Simulation summary

[MS-B86bl] AlNi (C2/m, no. 12): density of states within about 0.2 eV of the Fermi level = 0.382 states/eV per atom
[WC] CuPt7 (Fm-3m, no. 225), at 10 GPa: density of states within about 0.2 eV of the Fermi level = 1.139 states/eV per atom
[PBEsol] Ni2ScTi (P4/mmm, no. 123): density of states within about 0.2 eV of the Fermi level = 1.026 states/eV per atom, mean Fermi velocity = 3.191 10⁵ m/s
[LDA] Pt3Ag5 (Cmmm): density of states within about 0.2 eV of the Fermi level = 0.487 states/eV per atom